Q: What does ωB97X-D3(BJ) give for the silyl-transfer reaction Ga(CH3)3 + Si2Cl6 → Ga(SiCl3)(CH3)2 + SiCl3CH3 in the gas phase?
A: The reacting Ga-C bond length in reactant 1 is 1.97 angstrom, the Mayer's bond order for the reacting gallium-carbon bond in the first-listed reactant is 1.03, the q_Hirshfeld(Ga) in the first reactant is 0.52 e, the d(Si–Si) of the reacting bond in the second reactant is 2.31 angstrom, the Mayer bond order of the reacting Si–Si bond in the second reactant is 0.90 and the reaction-site Si charge in the second reactant from Hirshfeld population analysis is 0.24 e.

Task: estimate the ωB97X-D3(BJ) result for the TS of the protolysis Ga(C2H5)2Cl(g) + HCl(g) → Ga(C2H5)Cl2(g) + C2H6(g) (singlet path).
Answer: Ga···C separation in the bond undergoing cleavage 2.09 angstrom, Mayer bond order for the Ga-C bond being cleaved 0.72, H···Cl separation in the bond undergoing cleavage 1.49 angstrom, Mayer bond order for the H-Cl bond being cleaved 0.57, distance between the Ga and Cl atoms of the bond being made 2.51 angstrom and Mayer's bond order for the nascent gallium-chlorine bond 0.42